Computed values

We ran SevenNet-0 (machine-learned potential) on V2TaMoO8 (space group Cmmm) and found that its Hill-averaged shear modulus G$_H$ is 51.66 GPa, its Hill-averaged Young's modulus is 141.7 GPa, its Poisson's ratio (Voigt–Reuss–Hill average) is 0.371, its longitudinal sound speed in the polycrystalline material is 6.390 km/s, its transverse elastic wave velocity in the polycrystal is 2.889 km/s and its Debye temperature from elastic constants is 431.8 K.
We ran DFT (PBE) on rock salt GeS (space group Fm-3m) and found that its Hill-averaged shear modulus G$_H$ is 49.25 GPa, its Hill-averaged Young's modulus is 118.0 GPa, its elastic stiffness constant C$_{11}$ is 172.6 GPa, its elastic stiffness constant C$_{12}$ is 11.52 GPa and its elastic stiffness constant C$_{44}$ is 35.05 GPa.
We ran r2SCAN meta-GGA on Al$_3$As$_2$N (space group I-4m2) and found that its Hill-averaged shear modulus G$_H$ is 56.46 GPa, its Hill-averaged Young's modulus is 142.8 GPa, its elastic stiffness constant C$_{11}$ is 195.0 GPa, its elastic stiffness constant C$_{12}$ is 50.68 GPa and its elastic stiffness constant C$_{13}$ is 74.52 GPa.
We ran DFT-LDA on Ge$_3$Si$_2$Sn (space group I-4m2) and found that its Hill-averaged shear modulus G$_H$ is 52.09 GPa, its Hill-averaged Young's modulus is 126.7 GPa, its elastic stiffness constant C$_{11}$ is 152.0 GPa, its elastic stiffness constant C$_{12}$ is 22.84 GPa and its elastic stiffness constant C$_{13}$ is 48.33 GPa.
When InGaAl4N6 (space group Cm) is calculated with SevenNet-l3i5 (machine-learned potential), the Hill-averaged shear modulus G$_H$ is 93.99 GPa, the Hill-averaged Young's modulus is 239.6 GPa, the Poisson's ratio (Voigt–Reuss–Hill average) is 0.275, the hardness (Vickers, empirical estimate) is 14.19 GPa, the longitudinal sound speed in the polycrystalline material is 8.214 km/s and the transverse elastic wave velocity in the polycrystal is 4.578 km/s.
When ordered Mg$_{0.5}$Cd$_{0.25}$Zn$_{0.25}$Se (space group Pm) is calculated with PET-MAD-S 1.6 (machine-learned potential), the Hill-averaged shear modulus G$_H$ is 18.80 GPa and the Hill-averaged Young's modulus is 50.18 GPa.
When HfS$_4$Sn (space group P-3m1) is calculated with PET-OMat-S+D3(BJ) (machine-learned potential), the Hill-averaged shear modulus G$_H$ is 26.39 GPa, the Hill-averaged Young's modulus is 65.25 GPa, the elastic stiffness constant C$_{11}$ is 142.0 GPa, the elastic stiffness constant C$_{12}$ is 37.50 GPa, the elastic stiffness constant C$_{13}$ is 10.76 GPa and the elastic stiffness constant C$_{33}$ is 42.02 GPa.
When Ag$_2$B$_2$CY (space group I4/mmm) is calculated with PET-OMat-S (machine-learned potential), the Hill-averaged shear modulus G$_H$ is 26.55 GPa, the Hill-averaged Young's modulus is 74.52 GPa, the elastic stiffness constant C$_{11}$ is 154.1 GPa, the elastic stiffness constant C$_{12}$ is 146.6 GPa, the elastic stiffness constant C$_{13}$ is 80.45 GPa and the elastic stiffness constant C$_{33}$ is 235.0 GPa.